HgMgTe$_{4}$Zn$_{2}$ (R3m), neutral Zn-on-Mg antisite defect, 32 atoms per supercell | DFT-r2SCAN | avg. 1NN radial relaxation around the defect (+ outward, − inward) -0.096 Å | largest host-atom relaxation distance 0.139 Å
Ti5InGa2 (I4/mcm), neutral In-on-Ti antisite (14-fold site), 32-atom cell | DFT-r2SCAN | avg. 1NN radial relaxation around the defect (+ outward, − inward) 0.049 Å | largest host-atom relaxation distance 0.123 Å
Ba$_{2}$Pd$_{4}$ScSn$_{3}$ (P-4m2), neutral Sc-on-Sn antisite defect (5-fold site), 30 atoms per supercell | DFT-r2SCAN | avg. 1NN radial relaxation around the defect (+ outward, − inward) 0.079 Å | largest host-atom relaxation distance 0.224 Å
AlGa$_{7}$Se$_{7}$Te (P3m1), neutral Se vacancy (site 6 of 7), 48 atoms per supercell | r2SCAN+D3(BJ) | avg. 1NN radial relaxation around the defect (+ outward, − inward) -0.380 Å | largest host-atom relaxation distance 0.380 Å
Hf$_{2}$LaZn$_{9}$ (R-3m), neutral Hf vacancy, 36 atoms per supercell | DFT-r2SCAN | avg. 1NN radial relaxation around the defect (+ outward, − inward) 0.017 Å | largest host-atom relaxation distance 0.117 Å
ordered Zr$_{0.25}$Ti$_{0.75}$O$_{2}$ (P-4m2), neutral Ti vacancy (site 1 of 2), 48 atoms per supercell | DFT-r2SCAN | avg. 1NN radial relaxation around the defect (+ outward, − inward) 0.149 Å | largest host-atom relaxation distance 0.535 Å
Ga$_{5}$InP$_{6}$ (Pmm2), neutral In-on-Ga antisite defect (site 2 of 3), 24 atoms per supercell | DFT-r2SCAN | avg. 1NN radial relaxation around the defect (+ outward, − inward) 0.135 Å | largest host-atom relaxation distance 0.148 Å
C$_{5}$Hf$_{6}$N$_{2}$Ti (Cm), neutral Hf vacancy (site 6 of 6), 42 atoms per supercell | DFT-r2SCAN | avg. 1NN radial relaxation around the defect (+ outward, − inward) 0.136 Å | largest host-atom relaxation distance 0.148 Å
AlCoRu (F-43m), neutral Ru vacancy, 24 atoms per supercell | DFT-PBEsol | avg. 1NN radial relaxation around the defect (+ outward, − inward) -0.158 Å | largest host-atom relaxation distance 1.428 Å
Ti2MoC2Si (P63mc), neutral C vacancy (next to 6 Ti), 48-atom cell | DFT-r2SCAN | avg. 1NN radial relaxation around the defect (+ outward, − inward) 0.066 Å | largest host-atom relaxation distance 0.075 Å
VOs (Pm-3m), neutral V vacancy, 32-atom cell | DFT-r2SCAN | avg. 1NN radial relaxation around the defect (+ outward, − inward) -0.006 Å | largest host-atom relaxation distance 0.086 Å
MgPd4In3 (I4/mmm), neutral Pd-on-In antisite (8-fold site), 32-atom cell | DFT-r2SCAN | avg. 1NN radial relaxation around the defect (+ outward, − inward) 0.022 Å | largest host-atom relaxation distance 0.137 Å